formula, symmetry, functional, theoretical band gap [eV]
double perovskite Ba₂CdO₆W, -, DFT-HSE06, 4.57
titanite-type CaGe₂O₅, C2/c, DFT-HSE06, 4.63
MnNiO₈P₂, P2₁/m, DFT-HSE06, 2.05
Mn₃O₇Zn, R3̄, r2SCAN+U+rVV10, 2.08
Cl₆CsHgNi, C2, DFT-HSE06, 0.77
F₂OSe, P2₁, DFT-HSE06, 5.93
AgCa₂GaN, P2₁/m, DFT-r2SCAN, 0.00
Cl₂MgN₂, C2/m, r2SCAN+rVV10, 6.06
Li₂PuS₄Sb, P2/m, DFT-HSE06, 1.68
Mn₃O₁₄P₄, P1̄, DFT-HSE06, 0.47
C₆H₁₁BrO₂, P2₁/c, DFT-HSE06, 6.49
CrHO₈Se₃, P2₁/c, DFT-HSE06, 4.70